hybrid DFT (HSE06) gives a F<sub>i</sub> center in tetragonal perovskite BTO (remark: the perfect host is probably unstable at 0 K) a closest fluorine–titanium distance, charge state +1 of 2.09 Å and a closest fluorine–titanium distance, charge state -1 of 1.95 Å.